Computed values

Within r²SCAN, In3Al2As2NP2 (Cm) is found to have an average nearest-neighbor distance for nitrogen atoms of 1.889 angstrom and an average nearest-neighbor distance for arsenic atoms of 2.464 angstrom.